Computed values

## a vacancy of S in free-standing monolayer WS2 (2H) under 2% biaxial tension
rev-vdW-DF2 results
remark: not checked against measurements
neutral-defect formation energy with μ_S from α-S: 3.27 eV
neutral defect formation energy (W-rich): 2.04 eV
neutral defect formation energy (S-rich): 3.27 eV

## amorphous InGaZnO₄, O atom (bonded to 2 Ga and 2 Zn at 1.82 to 2.35 Å), defect-free, melt-quenched sample 5
r2SCAN with semicore states results
remark: such values missed their lab check; a learned potential made the glass; the sign means little, as η is near 1
C_Q (e²qQ/h) of ¹⁷O: -2.94 MHz

## one N atom replacing one O atom in amorphous Ga-Zn oxide (Ga:Zn atomic ratio 2:1), O site, originally CN = 3 with r(O–Ga) = 1.87, 1.90, 1.94 Å
HISS results
remark: a learned potential made the glass; not checked against measurements, and a related check on crystals missed; a single hole may be bound too weakly; one site in one model
effective electron correlation energy (U): 0.74 eV

## [CrO₂F₄]²⁻ anion in water, geometry: octahedral, multiplicity: 1
B3LYP-D4/C-PCM with 12 explicit outer waters results
average bond distance r(Cr–F): 1.950 angstrom
mean bond length ⟨Cr–O_oxo⟩: 1.568 angstrom
count of donated hydrogen bonds to outer-sphere water: 0.00
number of hydrogen bonds accepted from outer-sphere water molecules: 6

## SiHF₂* → SiF₂* + H* on the Si-terminated TaSi₂(101̄2) surface
r2SCAN+rVV10//rev-vdW-DF2 results
remark: the same calculation in rev-vdW-DF2 missed its lab check
energy barrier for the surface reaction from the adsorbed initial state: 0.30 eV

## wurtzite GaN alloyed with Sc at 16.7% of the cation sites, (0001) epitaxial film, biaxial strain of -1%, alloy modelled by one Ga₄₀Sc₈N₄₈ SQS, spatially uniform P reversal passing through hexagonal BN-like layers
r2SCAN+rVV10 results
transition-state cell volume normalised by the number of cation sites: 22.51 Å3
saddle-point c/a ratio: 1.583
calculated electronic band gap (at the transition state): 2.6 eV

## V_O–F complex near the a-HfO₂/a-InGaZn₄O₇ interface, in the amorphous HfO₂, 0.2 Å away from interface 1
DFT (r2SCAN) results
remark: one site in one model; the defect moves or rebonds away from this site; a lower structure may be missing; not checked against measurements
binding energy (positive if bound) relative to interstitial F 4.1 Å into the amorphous HfO₂, Fermi level at the VBM of amorphous InGaZn₄O₇: -1.84 eV
E_B, positive when bound, relative to interstitial F 4.1 Å deep in amorphous HfO₂, E_F at the centre of the amorphous InGaZn₄O₇ gap: -0.70 eV
binding energy versus interstitial F 4.1 Å into amorphous HfO₂, positive if bound, n-type limit with E_F at the a-InGaZn₄O₇ CBM: -0.70 eV

## gaseous Zn(OH)(iPr-amd), name: (N,N'-diisopropylacetamidinato)(hydroxo)zinc
PBE0-D3(BJ)//ωB97X-D3(BJ) results
remark: not checked against measurements; the ion is at best metastable
negative-ion vertical detachment energy: 0.90 eV

## 4H-SiC (space group P63mc), Zn on Si's site, in its lowest form at each charge
DD-r2SCAN results
remark: not checked against measurements
(-/2-) double acceptor level above the valence band: 1.49 eV
pressure derivative of the (-1/-2) level position above the valence-band maximum: 3 meV/GPa
d(E_C − E_T)/dp, -1/-2 level: 0 meV/GPa

## dissociation step *Rh(C₂H₅)(PF₃)₂ → *Rh(PF₃)₂ + *C₂H₅ on the (110) facet of RhAl terminated by both Al and Rh
harmonic transition-state theory on optB88-vdW//rev-vdW-DF2 results
remark: the same calculation in rev-vdW-DF2 missed its lab check on barriers
log10 k_fwd (s⁻¹) at 200 °C: 9.4
log10 k_fwd (s⁻¹) at 300 °C: 10.0
log10 k_fwd (s⁻¹) at 400 °C: 10.4
log10(k_rev/s⁻¹) at 300 °C, per site at unit coverages: 5.7

## non-polar orthorhombic (Pbcn) HfO₂ with Sn on 3.12% of the cation sites and uncompensated vacancies on 1.56% of the O sites, fully relaxed, single Hf₃₁SnO₆₃ SQS
DFT (r2SCAN) results
remark: not checked against measurements
shortest pseudocubic lattice parameter: 4.905 angstrom
intermediate pseudocubic lattice parameter: 5.221 angstrom
longest pseudocubic lattice constant: 5.734 angstrom

## H₃O⁺-mediated Si–O bond hydrolysis in Si(OH)₂F–OSiH₃ (SiO₂ cluster model) in aqueous solution, 3 additional explicit water molecules, 1 M etchant, associative mechanism
DLPNO-CCSD(T)/CBS//B3LYP-D4 plus ωB97M-V/SMD solvation results
remark: this method missed its lab check; the change with temperature is unreliable; probably too high, as the hydronium must stay beside the bond
decadic logarithm of the Eyring–Polanyi rate per bond in s⁻¹ at 80 °C with etchant at 1 mol dm⁻³: -3.1
decadic logarithm of the Eyring–Polanyi rate per bond in s⁻¹ at 160 °C with etchant at 1 mol dm⁻³: -2.3

## Hf-Pt-Al compound Hf₆PtAl₂ (space group P6̄2m), after r2SCAN structural relaxation
PBEsol + Boltzmann transport with a constant relaxation time results
remark: the same calculation in r2SCAN missed its lab check on Hall coefficients for a constant mean free path; so anisotropic that a polycrystal's value can lie far from the mean
low-field ordinary Hall constant at 295 K for a field applied along the a direction (positive if hole-like): -2.50 ×10⁻¹⁰ m³/C
low-field ordinary Hall coefficient R_H at 295 K for B ∥ c: 10.7 ×10⁻¹⁰ m³/C
direction-averaged ordinary low-field Hall coefficient R_H at 295 K (negative for electrons): 1.91 ×10⁻¹⁰ m³/C

## reaction RuCp(CO)* → Ru(CO)* + (Cp)* on Ru(10-15)
optB88-vdW//rev-vdW-DF2 results
remark: the same calculation in rev-vdW-DF2 missed its lab check
energy barrier for the surface reaction from the adsorbed initial state: 0.81 eV

## nickel monoaluminide (space group Pm3̄m), chlorine interstitial (Clᵢ)
RPBE + defect scattering theory results
remark: not checked against measurements
residual resistivity per atomic percent in the dilute limit: 14.2 μΩ cm per at.%

## amorphous InGaZnO_x (In/Ga/Zn molar ratio 4/2/3), O atom (bonded to 2 In and 2 Zn; 3.27 Å from the defect) at interstitial H (charge +1; as a hydroxyl; nearest metals Zn at 2.3 Å, Zn at 2.4 Å, Zn at 2.8 Å, In at 2.9 Å and Zn at 2.9 Å)
HSE06 on r2SCAN geometries results
remark: such values missed their lab check; a learned potential made the glass
C_Q (e²qQ/h) of ¹⁷O: 2.10 MHz